First-principles data

We ran r²SCAN+rVV10 on the reaction MoCl5 → MoCl4* + Cl* at a full inhibitor layer of butanethiol (bound by BuSH → C4H9S* + H*; 0.7 per nm²) on dehydrated amorphous SiO2 with 1.4 free OH groups per nm² and strained, exposed Si atoms (1.45 nm² of surface per supercell) (remark: not checked against measurements; one patch of a glass that a learned potential made; the slab has a lower form) and found that its transition-state energy (relative to the separated reactants) is 0.00 eV, its activation barrier (from the adsorbed state) is 0.95 eV and its reaction energy (from the separated reactants to the adsorbed products) is -1.32 eV.